Computed values

With GAM, we obtain for NbMoSe4 [Pmma] (remark: doubtful: it includes the strain energy of another functional's geometry) a configurational energy (Pmmn ordering taken as zero) of -0.142 meV per atom.

With LDA, we obtain for La$_2$AsSe [Fmmm] (remark: doubtful: it includes the strain energy of another functional's geometry) a configurational energy (Pmmn ordering taken as zero) of -1.972 meV per atom.